Computed values

When the Co-Cl pair (Co on Cu's site and Cl on Cu's site) in Cu (space group Fm-3m) (108-site supercell, 4.39 Å apart, on lattice sites 4.37 Å apart, sharing 2 host neighbours) is calculated with r2SCAN, the minimum Cl-Cu distance is 2.61 Å and the Cl off-site displacement is 0.01 Å.